Calculated properties

Ti5Mo4 intermetallic (P-3m1), under biaxial strain of -2.4% in the (10-10) plane; HSE03; theoretical bandgap: 0.00 eV
Ti2VMoC4 (C2/m); PET-OMat-S (machine-learned potential); formation enthalpy: -0.59 eV/atom